First-principles data

- orthorhombic Pmc2₁ MgZnO<sub>2</sub> with In at 1.3×10²¹ cm⁻³ on 6.25% of Zn sites, long-range-ordered alloy, regularly spaced neutral dopants, constrained to the pristine r2SCAN cell, no SO coupling: r2SCAN (remark: the same calculation in HSE06 missed its lab check) Burstein–Moss shift of the undoped host at the same electron concentration in the rigid-band approximation 1.109 eV, m*<sub>opt</sub> (undoped host, rigid bands, same electron concentration) 0.506 m₀, unscreened Drude plasma frequency of the pure host with equivalent rigid-band electron doping 1.90 eV